DFT results

At the HSE06+D3(BJ)//r2SCAN+rVV10 level, a 4-atom Ir cluster on monolayer WSe2 (lowest form found, unreacted with the surface) (remark: the same calculation in r2SCAN+rVV10 missed its lab check; rests on an intact structure that is metastable against reacting with the surface) shows a ΔE of fission into supported clusters of size 2 and 2 of 3.44 eV. According to r2SCAN+rVV10, Ni_4 on O-terminated TiN(111), O filling every site of the next N layer (most stable structure located, not reacted with the substrate) (remark: this method missed its lab check; rests on an intact structure that is metastable against reacting with the surface; an idealized termination) has a ΔE of fission into supported clusters of size 2 and 2 of 2.28 eV. At the PBEsol level, Mo4 cluster adsorbed on monolayer MoTe$_2$ (most stable structure located, not reacted with the substrate) (remark: the same calculation in r2SCAN+rVV10 missed its lab check; rests on an intact structure that is metastable against reacting with the surface) shows a ΔE of fission into supported clusters of size 2 and 2 of 3.66 eV.